Calculations on the reaction Hf(acac)2* + F* + Hacac(g) → Hf(acac)3* + HF(g) at a top Hf atom (originally bonded to 6 F; already out on the surface, 6.3 Å from its lattice site) on fluorine-terminated m-HfO2(-111) with a F surface density of 18.3 nm⁻² (after surface restructuring, in a cell of 1.31 nm²) with rev-vdW-DF2//r²SCAN+rVV10 (remark: not checked against measurements; crowded by its periodic images; the surface has many rebuilt forms, and lower ones may exist; the surface is metastable, as it has a lower form) yield an energy change on ligand uptake of 0.02 eV.